| Crystal | Symmetry | Method | Theoretical energy gap [eV] |
|---|---|---|---|
| Mn2CdSi | P4/mmm | DFT-PBEsol | 0.00 |